Computed values

We ran DFT-LDA on monoclinic Al₄GaInTe₆ (space group Cm) (remark: doubtful: it includes the strain energy of another functional's geometry) and found that its mixing energy relative to GaAl$_{2}$Te$_{3}$ and InAl$_{2}$Te$_{3}$ in the C2/m structure is 2.479 meV per atom.